Simulation summary

substitutional tantalum on an tungsten site in a-W4N, mean over sites
functional: r2SCAN
remark: not checked against measurements; a learned potential made the glass; only 2 sites gave a value; sites were chosen for an easy hop of the host's atom
binding energy to a neighboring W vacancy (positive = attractive): 0.20 eV

substitutional aluminum on an tungsten site in a-W39Si23N38, mean over sites
functional: RPBE on r2SCAN geometries
remark: not checked against measurements; a learned potential made the glass; some hops don't start from their lowest state; sites were chosen for an easy hop of the host's atom
binding energy to a neighboring W vacancy (positive = attractive): 0.00 eV
energy barrier for hopping into an adjacent W vacancy: 0.39 eV
ΔQ relative to W self-diffusion (ΔEm − Eb, vacancy mechanism, Eb > 0 for attraction): -0.89 eV

substitutional phosphorus on an tungsten site in a-WN, mean over sites
functional: PBEsol on r2SCAN geometries
remark: not checked against measurements; a learned potential made the glass; some hops don't start from their lowest state; only 2 sites gave a value; sites were chosen for an easy hop of the host's atom
binding energy to a neighboring W vacancy (positive = attractive): 0.24 eV
ΔQ relative to W self-diffusion (ΔEm − Eb, vacancy mechanism, Eb > 0 for attraction): -1.32 eV

substitutional sodium on an tungsten site in a-W4N, mean over sites
functional: r2SCAN
remark: not checked against measurements; a learned potential made the glass; some hops differ from the host atom's; only 1 site gave a value; sites were chosen for an easy hop of the host's atom
binding energy to a neighboring W vacancy (positive = attractive): 1.64 eV